HfAuIn (No. 63), Cu replacing Au, substitution level 1/10 / PET-OMat-S (machine-learned potential) / energy of substitution 0.84 eV
TiNbPdZn(110) slab (No. 99), thickness t = 5.9 Å / MVS / work function 4.00 eV